a free-standing ZrO2 slab (parent phase: non-polar orthorhombic Pbcn, orientation: (100), cation layers: 6) (hkl in the 5.0 × 5.6 × 5.2 Å cell setting, 1 H2O/29 Å² adsorbed on each face) was studied in r2SCAN on r2SCAN+rVV10 geometries (remark: the same calculation in r2SCAN+rVV10 missed its lab check; the Pbcn crystal isn't quite a minimum; the bare film is only metastable), where its energy of adsorption on the initially bare film, per H2O (negative when energetically favoured) equals -2.193 eV.

a freestanding Hf0.5Zr0.5O2 membrane with (101) faces and 8 cation layers, derived from the polar oIII polymorph (Pca2_1) (polar direction c, Hf/Zr/Hf/Zr plane sequence, each surface loses 1 O per 37 Å² cell and gains 2 Cl per O lost) was studied in r2SCAN+rVV10 (remark: not checked against measurements; includes the effect of the field from its faces' net charge; the bare film is only metastable; it may have no barrier to the lower form; only metastable), where its E_sub per substitution of 2 Cl for one O on the pristine slab, using HCl and producing H2O (negative when energetically favoured) equals -2.862 eV.

Within LDA on r2SCAN+rVV10 geometries, a substrate-free HfO2 film 8 cation layers thick, cut parallel to the (112) plane of the tetragonal P42/nmc crystal (indices w.r.t. 3.6×3.6×5.2 Å cell, O swapped for 2 F on both sides, 1× per side per 36 Å²) (remark: not checked against measurements; the bare film is only metastable; it may have no barrier to the lower form; only metastable) is found to have an E_sub per substitution of 2 F for one O on the pristine slab, using HF and producing H2O (negative when energetically favoured) of -3.224 eV.